When the reaction HF(g) → HF(surface, split or whole) on initially bare anatase TiO2(001), after adsorbing 1.6 HF per nm² (1.28 nm² cell) is calculated with rev-vdW-DF2//r2SCAN+rVV10 (remark: not checked against measurements; a rebuilt layer, which a real surface needn't reach; the starting surface has a lower form), the mean reaction energy (from 0.8 per nm² up to this coverage) is -2.34 eV.
We ran RPBE//r2SCAN+rVV10 on the reaction HCl(g) → HCl(surface, split or whole) on Si0.5Ge0.5(100)(2×1) with one H on each dimer atom and 2.4 HCl per nm² adsorbed onto it (simulation cell with a 1.23 nm² cross-section parallel to the surface) (remark: r2SCAN+rVV10 missed its lab check on metals; a rebuilt layer, which a real surface needn't reach; one random arrangement of the alloy) and found that its mean reaction energy (from zero up to this coverage) is -0.55 eV and its mean reaction energy (from 1.6 per nm² up to this coverage) is -0.76 eV.
We ran rev-vdW-DF2//r2SCAN+rVV10 on the reaction Br(g) → Br(surface) on Br-covered Mo(211) at a coverage of 6.2 Br atoms/nm², starting from the clean surface (simulation cell with a 0.97 nm² cross-section parallel to the surface) (remark: r2SCAN+rVV10 missed its lab check; r2SCAN+rVV10's magnetism here may be an artefact) and found that its mean reaction energy (from zero up to this coverage) is -4.05 eV.
When the reaction H2S(g) → S(surface) + H2(g) on S-covered Rh(100) at a coverage of 0.9 S atoms/nm², starting from the clean surface (simulation cell with a 1.15 nm² cross-section parallel to the surface) is calculated with r2SCAN+rVV10 (remark: this method missed its lab check; its electronic state is in doubt), the mean reaction energy (from zero up to this coverage) is -3.15 eV.
When the reaction 1/2 N2(g) → N(surface) on initially bare NiAl(110), after adsorbing 4.3 N per nm² (0.92 nm² cell) is calculated with rev-vdW-DF2//r2SCAN+rVV10 (remark: r2SCAN+rVV10 missed its lab check; a rebuilt layer, which a real surface needn't reach), the mean reaction energy (from zero up to this coverage) is -0.33 eV and the mean reaction energy (from 1.1 per nm² up to this coverage) is -0.32 eV.
When the reaction O(surface) + Cl2(g) → 2 Cl(surface) + 1/2 O2(g) on initially clean α-Al2O3(1-102) surface with 0.8 O atoms per nm² each replaced by 2 Cl (simulation cell with a 1.22 nm² cross-section parallel to the surface) is calculated with HSE06//r2SCAN+rVV10 (remark: not checked against measurements), the mean reaction energy (from zero up to this coverage) is -0.24 eV.
We ran RPBE//r2SCAN+rVV10 on the reaction O(g) → O(surface) on O/H-Ge(111) (one H atop every surface Ge, 7.2 O per nm²) (simulation cell with a 1.25 nm² cross-section parallel to the surface) (remark: r2SCAN+rVV10 missed its lab check on metals) and found that its mean reaction energy (from zero up to this coverage) is -5.19 eV.
We ran r2SCAN+rVV10 on the reaction HCl(g) → Cl(surface) + 1/2 H2(g) on Cl-covered Au(111) at a coverage of 1.1 Cl atoms/nm², starting from the clean surface (simulation cell with a 0.87 nm² cross-section parallel to the surface) (remark: this method missed its lab check) and found that its mean reaction energy (from zero up to this coverage) is -0.38 eV.
When the reaction HCl(g) → Cl(surface) + 1/2 H2(g) on initially adsorbate-free CoSi2(111) with an outermost Si-Co-Si trilayer, bearing 8.2 adsorbed Cl atoms per nm² (simulation cell with a 1.10 nm² cross-section parallel to the surface) is calculated with RPBE//r2SCAN+rVV10 (remark: not checked against measurements), the mean reaction energy (from zero up to this coverage) is -0.79 eV.
We ran rev-vdW-DF2//r2SCAN+rVV10 on the reaction 1/2 Cl2(g) → Cl(surface) on initially bare Pd(111), after adsorbing 11.4 Cl per nm² (0.79 nm² cell) (remark: r2SCAN+rVV10 missed its lab check; a rebuilt layer, which a real surface needn't reach; its electronic state is in doubt; r2SCAN+rVV10's magnetism here may be an artefact) and found that its mean reaction energy (from zero up to this coverage) is -1.25 eV and its mean reaction energy (from 7.6 per nm² up to this coverage) is -0.84 eV.
When the reaction NH2(surface) + 1/2 F2(g) → F(surface) + 1/2 N2(g) + H2(g) on β-Si3N4(10-10) with 4.5 NH2 and 4.5 NH per nm², after replacing 1.5 NH2 per nm² by F (simulation cell with a 1.32 nm² cross-section parallel to the surface) is calculated with HSE06//r2SCAN+rVV10 (remark: not checked against measurements), the mean reaction energy (from zero up to this coverage) is -2.94 eV.
When the reaction H(surface) + 1/2 Cl2(g) → Cl(surface) + 1/2 H2(g) on 4H-SiC(0001):H (1 ML H on the top Si layer) after substitution of 3.1 H nm⁻² by Cl (simulation cell with a 0.98 nm² cross-section parallel to the surface) is calculated with r2SCAN+rVV10 (remark: this method missed its lab check on metals; on the hexagonally stacked one of this polytype's two terraces), the mean reaction energy (from zero up to this coverage) is -1.94 eV.
We ran RPBE//r2SCAN+rVV10 on the reaction 1/2 F2(g) → F(surface) on Si(111)(2×2) + 1.3 F/nm², adsorbed on the bare adatom–rest-atom surface (simulation cell with a 1.53 nm² cross-section parallel to the surface) (remark: r2SCAN+rVV10 missed its lab check on metals) and found that its mean reaction energy (from zero up to this coverage) is -4.36 eV.
We ran RPBE//r2SCAN+rVV10 on the reaction H2O(g) → O(surface) + H2(g) on initially bare Ag(111), after adsorbing 27.8 O per nm² (0.86 nm² cell) (remark: r2SCAN+rVV10 missed its lab check; a rebuilt layer, which a real surface needn't reach; the slab may be too thin) and found that its mean reaction energy (from zero up to this coverage) is 2.42 eV.
We ran rev-vdW-DF2//r2SCAN+rVV10 on the reaction HBr(g) → HBr(surface, split or whole) on clean (110) surface of rutile-phase GeO2 following HBr adsorption to a coverage of 0.9 molecules/nm² (simulation cell with a 1.07 nm² cross-section parallel to the surface) (remark: not checked against measurements; sensitive to the slab's thickness) and found that its mean reaction energy (from zero up to this coverage) is -1.65 eV.
When the reaction HBr(g) → HBr(surface, split or whole) on rearranged form of bare monoclinic ZrO2(001), after adsorbing 11.2 HBr per nm² (1.07 nm² cell) is calculated with RPBE//r2SCAN+rVV10 (remark: not checked against measurements; a rebuilt layer, which a real surface needn't reach), the mean reaction energy (from zero up to this coverage) is -0.57 eV and the mean reaction energy (from 8.4 per nm² up to this coverage) is -0.50 eV.
We ran r2SCAN+rVV10 on the reaction O(surface) + H2S(g) → S(surface) + H2O(g) on initially clean MgO(100) with 0.7 nm⁻² O exchanged for S (simulation cell with a 1.41 nm² cross-section parallel to the surface) (remark: not checked against measurements) and found that its mean reaction energy (from zero up to this coverage) is 0.15 eV.
We ran r2SCAN+rVV10 on the reaction S(g) → S(surface) on S-covered Ru(10-10) at a coverage of 4.4 S atoms/nm², starting from the clean surface (simulation cell with a 0.92 nm² cross-section parallel to the surface) (remark: this method missed its lab check; r2SCAN+rVV10's magnetism here may be an artefact) and found that its mean reaction energy (from zero up to this coverage) is -6.15 eV.
When the reaction 1/2 O2(g) → O(surface) on O-covered GaAs(110) at a coverage of 0.7 O atoms/nm², starting from the clean surface (simulation cell with a 1.35 nm² cross-section parallel to the surface) is calculated with rev-vdW-DF2//r2SCAN+rVV10 (remark: r2SCAN+rVV10 missed its lab check on metals; a rebuilt layer, which a real surface needn't reach), the mean reaction energy (from zero up to this coverage) is -2.00 eV.
When the reaction HF(g) → HF(surface, split or whole) on OH/H2O-terminated GaN(0001) (3:1, one ligand on every top Ga) after HF adsorption at 1.9 nm⁻² (simulation cell with a 1.05 nm² cross-section parallel to the surface) is calculated with r2SCAN+rVV10 (remark: not checked against measurements; a rebuilt layer, which a real surface needn't reach; the polar slab has an unscreened field; the starting surface has a lower form), the mean reaction energy (from zero up to this coverage) is -1.65 eV and the mean reaction energy (from 1.0 per nm² up to this coverage) is -1.20 eV.
When the reaction HCl(g) → HCl(surface, split or whole) on initially clean Cu2O(111) with 7.3 adsorbed HCl molecules per nm² (simulation cell with a 1.24 nm² cross-section parallel to the surface) is calculated with RPA@PBEsol//r2SCAN+rVV10 (remark: not checked against measurements; a rebuilt layer, which a real surface needn't reach), the mean reaction energy (from zero up to this coverage) is -1.39 eV.
We ran RPBE//r2SCAN+rVV10 on the reaction HI(g) → I(surface) + 1/2 H2(g) on I-covered InP(110) at a coverage of 10.9 I atoms/nm², starting from the clean surface (simulation cell with a 1.47 nm² cross-section parallel to the surface) (remark: r2SCAN+rVV10 missed its lab check on metals; a rebuilt layer, which a real surface needn't reach) and found that its mean reaction energy (from zero up to this coverage) is -0.44 eV.
We ran RPBE//r2SCAN+rVV10 on the reaction H(surface) + 1/2 F2(g) → F(surface) + 1/2 H2(g) on diamond(111), with one H on each top C atom, after replacing 13.7 H per nm² by F (simulation cell with a 0.88 nm² cross-section parallel to the surface) (remark: r2SCAN+rVV10 missed its lab check on metals) and found that its mean reaction energy (from zero up to this coverage) is -1.46 eV.
When the reaction OH(surface) + 1/2 Cl2(g) → Cl(surface) + 1/2 O2(g) + 1/2 H2(g) on rearranged form of hydroxylated hexagonal La2O3(0001), with OH, after replacing 2.5 OH per nm² by Cl (1.20 nm² cell) is calculated with r2SCAN+rVV10 (remark: not checked against measurements; a rebuilt layer, which a real surface needn't reach), the mean reaction energy (from zero up to this coverage) is 0.36 eV.
We ran RPBE//r2SCAN+rVV10 on the reaction O(g) → O(surface) on O-covered Ta(110) at a coverage of 4.3 O atoms/nm², starting from the clean surface (simulation cell with a 0.92 nm² cross-section parallel to the surface) (remark: r2SCAN+rVV10 missed its lab check) and found that its mean reaction energy (from zero up to this coverage) is -7.52 eV.
When the reaction 1/2 O2(g) → O(surface) on O-covered Nb(110) at a coverage of 6.5 O atoms/nm², starting from the clean surface (simulation cell with a 0.92 nm² cross-section parallel to the surface) is calculated with r2SCAN+rVV10 (remark: this method missed its lab check), the mean reaction energy (from zero up to this coverage) is -5.18 eV and the mean reaction energy (from 4.3 per nm² up to this coverage) is -5.06 eV.
When the reaction OH(surface) + 1/2 F2(g) → F(surface) + 1/2 O2(g) + 1/2 H2(g) on rearranged form of hydroxylated tetragonal SrTiO3(001), SrO-ended, with OH that bridge two Sr and lattice OH, after replacing 3.3 OH per nm² by F (1.21 nm² cell) is calculated with RPBE//r2SCAN+rVV10 (remark: not checked against measurements), the mean reaction energy (from zero up to this coverage) is -1.14 eV.
When the reaction S(g) → S(surface) on S-covered Ir(100) at a coverage of 6.8 S atoms/nm², starting from the clean surface (simulation cell with a 1.18 nm² cross-section parallel to the surface) is calculated with RPBE//r2SCAN+rVV10 (remark: r2SCAN+rVV10 missed its lab check), the mean reaction energy (from zero up to this coverage) is -5.12 eV.
We ran RPBE//r2SCAN+rVV10 on the reaction S(g) → S(surface) on initially bare NiSi(010) surface (Pnma, shortest axis b) at an adsorbed S coverage of 7.1 nm⁻² (simulation cell with a 1.13 nm² cross-section parallel to the surface) (remark: not checked against measurements; a rebuilt layer, which a real surface needn't reach; the starting surface has a lower form) and found that its mean reaction energy (from zero up to this coverage) is -4.20 eV.